Simulation summary

Calculations on FeCo3B4 (No. 36) with OFR2 (remark: doubtful: it includes the strain energy of another functional's geometry) yield an energy of mixing from FeB and CoB in the Pnma structure of 22.60 meV/atom.